First-principles data

V single atom on pristine GaS monolayer, free-standing, at the saddle point for penetration through the sheet
functional: r2SCAN+rVV10
E_def of the sheet: 3.31 eV

one Li atom on free-standing monolayer 1H-MoS2 with one S vacancy in the upper face, at 4% biaxial tension, at the transition state for passing through
functional: r2SCAN+rVV10
E_def of the sheet: 1.90 eV

one nickel atom on an unsupported GaSe monolayer with one selenium vacancy on the upper side, at the saddle point for penetration through the sheet
functional: r2SCAN+rVV10
E_def of the sheet: 0.93 eV

one Au atom on free-standing monolayer 1H-WS2 with O in place of one S of the upper face, at the transition state for passing through
functional: r2SCAN+rVV10
E_def of the sheet: 8.50 eV

single Co atom on freestanding pristine monolayer 1H-NbS₂, at the saddle point for penetration through the sheet
functional: rev-vdW-DF2
E_def of the sheet: 3.07 eV

one Ar atom on free-standing monolayer h-BN with a single N vacancy, the relaxed defect's two sides differ, and one is called the upper, at the transition state for passing through
functional: r2SCAN+rVV10
distortion energy of the sheet: 5.02 eV
total m_spin: 1 μB
size of the largest atomic moment that opposes the main one (in its PAW sphere): 0.36 μB
size of the largest atomic moment (in its PAW sphere): 0.37 μB

one W atom on free-standing pristine hexagonal bilayer SiO2, at the transition state for passing through
functional: r2SCAN+rVV10
remark: the top is a crossing of two electronic states
E_def of the sheet: 0.41 eV

single Nb adatom on a free-standing pristine 1T-HfS₂ monolayer, at the saddle point for penetration through the sheet
functional: r2SCAN+rVV10
E_def of the sheet: 5.99 eV

one Mg atom on a free-standing 1H-TaS₂ monolayer with a top-bottom S vacancy pair at the closest possible separation, at the saddle point for penetration through the sheet
functional: rev-vdW-DF2
E_def of the sheet: 2.79 eV

one Ru atom on free-standing monolayer 1H-MoSe2 with a vacancy of one Mo and three of its Se neighbours (cut from the upper face), at the transition state for passing through
functional: r2SCAN+rVV10
E_def of the sheet: 1.11 eV

single Ta atom on freestanding pristine monolayer 1H-TaS₂, at the saddle point for penetration through the sheet
functional: rev-vdW-DF2
E_def of the sheet: 6.42 eV

single Mo atom on Se-deficient freestanding monolayer 1H-MoSe₂, one Se atom removed from the top surface, at the saddle point for penetration through the sheet
functional: r2SCAN+rVV10
remark: the top is a crossing of two electronic states
E_def of the sheet: 2.07 eV

free-standing defect-free h-BN monolayer with one Ru adatom, at 4% biaxial tensile strain, at the saddle point for penetration through the sheet
functional: r2SCAN+rVV10
E_def of the sheet: 9.88 eV

one Ag atom on suspended single-layer h-BN with a double vacancy, at the saddle point for penetration through the sheet
functional: r2SCAN+rVV10
E_def of the sheet: 1.06 eV

Sc/h-BN free-standing monolayer with a pentagon-heptagon grain boundary, tilt angle 21.8°, homoelemental B-B bonds (one Sc atom), at the saddle point for penetration through the sheet
functional: r2SCAN+rVV10
E_def of the sheet: 7.66 eV

Cu adatom on a free-standing 1H-MoSe₂ monolayer with two neighbouring V_Se2 column vacancies, top and bottom Se missing in each, at the saddle point for penetration through the sheet
functional: r2SCAN+rVV10
E_def of the sheet: 1.51 eV